amorphous HfO2 with 6.7 OH per nm², trichloro(cyclopentadienyl)hafnium adsorbed on a full inhibitor layer of acetylacetone (enol) (bound by Hacac + OH* → C5H7O2* + H2O; 3.3 per nm²), 1.19 nm² cell by HSE06-D3(BJ)//r²SCAN+rVV10 (remark: not checked against measurements; one patch of a glass that a learned potential made) → molecular adsorption energy (negative if bound) -0.71 eV
clean copper (111) surface, dichlorodimethylsilane adsorbed, lateral cell area: 0.88 nm² by RPBE//r²SCAN+rVV10 (remark: not checked against measurements) → molecular adsorption energy (negative if bound) 0.41 eV
clean (100) surface of TiN, MoO2Cl2 adsorbed on a full inhibitor layer of p-toluidine (bound by toluidine → C7H8N* + ½ H2; 5.6 per nm²), less one molecule per cell,, lateral cell area: 1.78 nm² by optB88-vdW//r²SCAN+rVV10 (remark: not checked against measurements; it binds more strongly between the inhibitors) → molecular adsorption energy (negative if bound) -0.65 eV
clean ruthenium (0001) surface, bis(acetylacetonato)dioxomolybdenum adsorbed, lateral cell area: 1.57 nm² by r²SCAN+rVV10 (remark: a bond of the adsorbed molecule is much longer than in the gas) → molecular adsorption energy (negative if bound) -3.94 eV
(2×1)-O/W(110) with 1/2 ML of O at 3-fold sites, bis(ethylcyclopentadienyl)ruthenium adsorbed, lateral cell area: 1.13 nm² by RPBE//r²SCAN+rVV10 (remark: not checked against measurements) → molecular adsorption energy (negative if bound) 0.49 eV
a-SiO2 with an OH site density of 4.1 sites/nm², dicarbonyl(methylcyclopentadienyl)(nitrosyl)molybdenum adsorbed on a full inhibitor layer of acetic acid (bound by AcOH + OH* → C2H3O2* + H2O; 3.4 per nm²), lateral cell area: 1.45 nm² by rev-vdW-DF2//r²SCAN+rVV10 (remark: not checked against measurements; one patch of a glass that a learned potential made; the slab has a lower form) → molecular adsorption energy (negative if bound) -0.63 eV
a-TiO2 with an OH site density of 4.1 sites/nm², TiCl4 adsorbed on a full inhibitor layer of (dimethylamino)trimethylsilane (bound by SiMe3(NMe2) + H* → SiC3H9* + C2H7N; 3.4 per nm²), less one molecule per cell,, lateral cell area: 1.46 nm² by HSE06-D3(BJ)//r²SCAN+rVV10 (remark: not checked against measurements; includes a rearrangement of the surface; it binds more strongly between the inhibitors; one patch of a glass that a learned potential made) → molecular adsorption energy (negative if bound) -1.22 eV
bare cubic TaN(100), distorted, pentakis(dimethylamido)tantalum adsorbed on a full inhibitor layer of aniline (bound by aniline → C6H6N* + ½ H2; 3.9 per nm²), 1.54 nm² cell by optB88-vdW//r²SCAN+rVV10 (remark: not checked against measurements; its electronic state is in doubt; the ideal slab's distortion is peculiar to this cell) → molecular adsorption energy (negative if bound) -0.92 eV
amorphous MoO3 surface bearing 4.1 OH groups per square nanometer, a model of the native oxide on Mo metal, H2O adsorbed on a full inhibitor layer of bis(dimethylamino)dimethylsilane (bound by SiMe2(NMe2)2 + H* → SiC4H12N* + C2H7N; 2.0 per nm²), lateral cell area: 1.46 nm² by optB88-vdW//r²SCAN+rVV10 (remark: r2SCAN+rVV10 missed its lab check on layers' densities and losses; one patch of a glass that a learned potential made) → molecular adsorption energy (negative if bound) -0.84 eV